Simulation summary

Compound & Case & Functional & Remark & log10 k_b (s⁻¹ per site, unit coverages) at 300 °C \\
\hline
the reaction MoO(OH)I2* + H* → MoOI2* + H2O* on Mo(111) & - & harmonic transition-state theory on r2SCAN+rVV10//rev-vdW-DF2 & the same calculation in rev-vdW-DF2 missed its lab check on barriers; a bond is so stretched that an adsorbate may be little more than its pieces; the barrier may be far too high, as the path may not begin at the reactant's lowest pose; probably too high; only an estimate, as no saddle converged & 2.1 \\
decomposition of surface-bound Si2 to 2 surface-bound silicon atoms on the Ru(0001) facet & - & harmonic transition-state theory on rev-vdW-DF2 & this method missed its lab check on barriers & 9.5 \\
reaction Si2H6* → 2 SiH3* on Si-terminated C54-TiSi2(111) precovered with 4.4 CH3CH(CH3)O per nm² & 1.36 nm² cell & harmonic transition-state theory on optB88-vdW//rev-vdW-DF2 & the same calculation in rev-vdW-DF2 missed its lab check on clean surfaces' barriers; the surface itself rearranges; an adsorbed state may be short-lived; the layer has a lower arrangement that the search missed; counts from the reactant's rearranged layer; the top may be too high, as its layer is in a higher form than the reactant's; the search may have missed a lower arrangement of the layer; only an estimate, as no saddle converged & 7.0 \\
the reaction SiF2I* → SiFI* + F* on Si-terminated hexagonal MoSi2(10-11) & - & harmonic transition-state theory on r2SCAN+rVV10//rev-vdW-DF2 & the same calculation in rev-vdW-DF2 missed its lab check on barriers; the surface itself rearranges & 9.8 \\